First-principles data

* bare, unpassivated (110) RuAl, surface Ru atom (bonded to 6 Al and 4 Ru, and to I of the adsorbate; 0.1 Å above the adsorbate-free surface's top heavy atom; one of 5 alike) beside reacted SiI4 (split into ISi (on Ru) and 3 × I (on Ru)), θ = 1.00 nm⁻²: RPBE ΔSCF on r²SCAN+rVV10 geometries (remark: its lab check passed, but had no case like this; other products may be lower) Ru 3d5/2 BE shift from the substrate signal 0.07 eV